Formula, Space group, Case, Method, Remark, Result, experimental value
Sc4FeSeS2, "P2/m, No. 10", -, r²SCAN, -, V/N 18.8 A^3/atom, -
CaLa2CoBi, Imma, -, GGA-PBEsol, -, average DOS within approximately ±0.2 eV of the Fermi level 0.674 states/eV per atom, -
Hf2ZrNi4Sb4, I-42m, -, HISS, -, computed E_g^dir 1.272 eV, -
BiTe, P63/mmc, -, MS1, -, average DOS within approximately ±0.4 eV of the Fermi level 0.579 states/eV per atom; total energy with respect to the NaCl-type structure 60.93 meV per atom, -
Co2NiIn3, I4/mmm, I4/mmm order with 67% unlike pairs, MACE-MPA-0 (machine-learned potential), -, shear modulus (VRH average) 50.46 GPa; VRH Young's modulus 133.3 GPa; largest normal-mode wavenumber at the simulation cell's Brillouin-zone center 198.9 1/cm; ΔE relative to the P4/mmm configuration 5.208 meV per atom; Poisson's ratio from the Hill-averaged bulk and shear moduli 0.321; longitudinal sound speed in the polycrystalline material 4.516 km s⁻¹, -
Y6AsP4Bi, "C2/m, No. 12", uniaxial strain ε = -0.8% along [001], r²SCAN, -, cell length a 7.144 Å; lattice constant b 12.36 Å; lattice parameter c 7.062 Å; density ρ 5.324 g/cm3; average nearest-neighbour interatomic distance 2.824 Å; shortest Y–neighbor distance in the first coordination shell 2.792 Å, -
Sb4As2SeS2, P1, P1 order, optB88-vdW, doubtful: it includes the strain energy of another functional's geometry, ΔE relative to the C2/m configuration -6.093 meV per atom, -
SnCd5S3TeSe2, Cm, -, GGA-PBEsol, -, computed band-gap energy 0.00 eV, -
CrRh6Ag, P4/mmm, -, AM05, -, net magnetic moment μ 0.05 Bohr magnetons per atom, -
LaCuF6, "R-3m, No. 166", with the lattice vectors of AcCuF6, r²SCAN, -, largest on-site spin moment 1.151 Bohr magnetons, -
Y5ScFe2O2, "Amm2, No. 38", with the lattice vectors of Y5ScGa2O2, HISS, -, net magnetic moment μ 0.41 Bohr magnetons per atom, -
LiAuSe, "Cmcm, No. 63", -, DFT-LDA, doubtful: it relaxed to a cell whose proportions differ from the given one's by over 8%, reciprocal of the direction-averaged inverse hole effective mass 0.388 m0, -
LiRuSi2O6, "R3, No. 146", -, GGA-PBEsol, -, net magnetic moment μ 0.10 Bohr magnetons per atom, -
Sc2TiCu, "P4/mmm, No. 123", uniaxial strain ε = -1.5% along [001], PET-MAD-S 1.6 (machine-learned potential), -, ΔE vs. the undeformed cell 0.801 meV per atom; applied uniaxial stress (σ > 0 for tension) -0.867 GPa, -
Rb2CaMgBi2, P-4m2, -, optB88-vdW, -, bulk modulus B_0 20 GPa, -
Cd4Pd2GaAl, "P-6m2, No. 187", -, r2SCAN-L, -, V/N 18.8 A^3/atom, -
EuAg2GeSi, I4mm, -, GGA-PBEsol, -, formation energy from the elements -0.44 eV atom⁻¹, -
Mn2FeCoNi2, "P3m1, No. 156", -, PET-OMat-S (machine-learned potential), -, lowest zone-centre optic mode frequency (negative when imaginary) 147.2 1/cm, -
NpCl3 (neptunium trichloride), "P6_3/m, No. 176", uniaxial strain ε = +1% along [0001], AM05+U, -, net magnetic moment μ 1.00 Bohr magnetons per atom, -
GeCl3, R-3, at 1 GPa, HSE06+D3, -, computed band-gap energy 4.92 eV, -
NbTaCo3Ir, "R3m, No. 160", -, DFT-LDA, -, net magnetic moment μ 0.00 Bohr magnetons per atom, -
Hg3SSe2, "P3m1, No. 156", uniaxial strain ε = +1% along [0001], GAM, -, ΔE vs. the undeformed cell 0.416 meV per atom; applied uniaxial stress (σ > 0 for tension) 0.518 GPa, -
HgMnTe2, "P3m1, No. 156", -, HSE, not the ground state; doubtful: it includes the strain energy of another functional's geometry, formation energy from the elements -0.47 eV atom⁻¹, -
BeHg4Se3S2, "Imm2, No. 44", -, SG4, -, formation energy from the elements -0.24 eV atom⁻¹, -
Pd3In2Sn3, "R-3m, No. 166", under 20 GPa pressure, DFT-LDA, -, average DOS within approximately ±0.2 eV of the Fermi level 0.362 states/eV per atom, -
ThSi2-type yttrium disilicide, "I4_1/amd, No. 141", "+1% biaxial strain in (110), no Poisson relaxation", HSE, -, average DOS within approximately ±0.2 eV of the Fermi level 0.266 states/eV per atom; ΔE vs. the undeformed cell 2.400 meV per atom; mean biaxial stress (tension positive) 2.075 GPa, -
Cr2HfZr2S8, "C2/m, No. 12", -, OFR2, -, net magnetic moment μ 0.46 Bohr magnetons per atom, -
kesterite copper zinc silicon sulfide, -, with the lattice vectors of Cu2ZnGeS4, HSE12s, -, bulk modulus B_0 65 GPa, -
Ge3Cl4Br2, P-3m1, on the lattice of Sn3Cl4Br2, SCAN+rVV10, -, effective mass of electrons 0.66 m0, -
Ca3YPt4, I4/mmm, +0.75% uniaxial strain along [001], GGA-PBEsol, -, average DOS within approximately ±0.2 eV of the Fermi level 0.312 states/eV per atom; ΔE vs. the undeformed cell 0.298 meV per atom; applied uniaxial stress (σ > 0 for tension) 0.665 GPa, -
Ba2AuCuAs2, P-6m2, at 4 GPa, r²SCAN, -, ΔV/V -6.017 %, -
hexagonal tungsten(VI) oxide, "P6/mmm, No. 191", shear strain of +1.12% between the [1-100] and [0001] directions, AM05, -, effective mass of electrons 0.23 m0, "unstrained WO3 (P21/c): electron mass 0.9 m_e (298 K, approximate value)"